Calculated properties

PBE gives TaWCrC (P$\bar{3}$m1) a density of states within about 0.2 eV of the Fermi energy of 0.793 states/eV per atom.